Calculations on CsCrSe2 (R3m) with mBEEF yield a magnetic moment of 0.75 μB per atom.
With DFT (PBEsol), we obtain for a NiCo2Ge2(11-20) slab (P-6m2) (7.7 Å film) (remark: not the ground state) a magnetic moment of 0.36 μB per atom.
Calculations on Sr2UCu2S5 (C2/m) with HSEsol yield a magnetic moment of 0.20 μB per atom.
Calculations on the (0001) surface plane of PuCl3 (plutonium trichloride) (P6_3/m) (8.3 Å film) with r2SCAN meta-GGA yield a magnetic moment of 1.25 μB per atom.
With r2SCAN meta-GGA, we obtain for FeRu3Co2Ni2 (Fmm2) a magnetic moment of 1.22 μB per atom.
With SOGGA, we obtain for an IrCo2Pt(11-20) slab (R-3m) (5.3 Å film) a magnetic moment of 1.24 μB per atom.
With r2SCAN+rVV10, we obtain for ordered La2FeAl0.5Ga0.5C (I4/mmm) a magnetic moment of 0.25 μB per atom.
With DFT (PBEsol), we obtain for a MnPtGe(11-20) slab (P-6m2) (8.5 Å film) a magnetic moment of 1.23 μB per atom.
Calculations on a (100) film of CrCo5 (about 7 Å thick ({110} on the underlying cubic axes)) with DFT (PBEsol) (remark: doubtful) yield a magnetic moment of 0.89 μB per atom.
Calculations on the (10-10) surface of Ni3In (P63/mmc) (4.6 Å film) with HSE06 hybrid DFT yield a magnetic moment of 0.57 μB per atom.
With DFT (PBEsol), we obtain for Mn3FeCoGe3 (P6322) a magnetic moment of 1.32 μB per atom.
With HSE06+SOC, we obtain for a MnAlSi(110) slab (I4mm) (4.2 Å film) a magnetic moment of 0.98 μB per atom.
With r2SCAN meta-GGA, we obtain for a WVO4(010) slab (Pbcn) (5.5 Å film) (remark: not the ground state) a magnetic moment of 0.50 μB per atom.
Calculations on the (0001) surface of Fe2Co2Al (R-3m) (8.3 Å film) with DFT (PBEsol) yield a magnetic moment of 1.53 μB per atom.
With HSE06 hybrid DFT, we obtain for a (100) film of TiRhSi (about 12 Å thick, with Nb for the outermost Ti) a magnetic moment of 0.07 μB per atom.
With DFT (PBEsol), we obtain for a film, in (10-10) orientation, of VAl5 (about 13 Å thick ({11-20} on the underlying hexagonal axes), with In for the outermost Al) a magnetic moment of 0.13 μB per atom.
Calculations on a Sc2CoAs(010) slab (Amm2) (10.7 Å film) with HSE06 hybrid DFT yield a magnetic moment of 0.17 μB per atom.
Calculations on VCrFe (P4/nmm) with TM yield a magnetic moment of 0.47 μB per atom.
With DFT (PBEsol), we obtain for the (100) surface of FeCo3 (I4/mmm) (7.0 Å film) a magnetic moment of 1.93 μB per atom.
With r2SCAN meta-GGA, we obtain for the (11-20) surface of CsMnInCl6 (P312) (6.5 Å film) a magnetic moment of 0.56 μB per atom.
Calculations on a FeCoNi(001) slab (Pnma) (3.7 Å film) with HSE06 hybrid DFT yield a magnetic moment of 2.05 μB per atom.
Calculations on a MoGaO4(110) slab (I4_1md) (6.9 Å film) with HSE06 hybrid DFT yield a magnetic moment of 0.17 μB per atom.
With vdW-DF2, we obtain for the (110) surface of IrCoGe2 (P4/mmm) (6.2 Å film) a magnetic moment of 0.14 μB per atom.
With HSE06 hybrid DFT, we obtain for a RbIrPoO6(11-20) slab (P312) (5.5 Å film) a magnetic moment of 0.11 μB per atom.
With DFT (PBEsol), we obtain for a LiVTiSe4(010) slab (Cm) (3.5 Å film) a magnetic moment of 0.29 μB per atom.
With DFT (PBEsol), we obtain for a FeHgO(100) slab (C2/m) (4.3 Å film) a magnetic moment of 1.00 μB per atom.
With TM, we obtain for Fe2Ir2Rh2Pt3 (Cm) (remark: not the ground state) a magnetic moment of 0.74 μB per atom.
With DFT (PBEsol), we obtain for the (100) surface of LuMn2Ge2 (I4/mmm) (5.8 Å film) a magnetic moment of 0.85 μB per atom.
With HSE06 hybrid DFT, we obtain for a (100) film of Fe3Ir8 (about 8 Å thick ({510} on the underlying cubic axes), with Pt for the outermost Ir) a magnetic moment of 1.10 μB per atom.
With mBEEF, we obtain for a sheet of NpO2F2 (R-3m) (1 layer) a magnetic moment of 0.20 μB per atom.
With DFT-LDA, we obtain for MnPtCuAl (F-43m) a magnetic moment of 0.86 μB per atom.
With PBEsol+SOC, we obtain for Ru2Co3 (Immm) a magnetic moment of 0.91 μB per atom.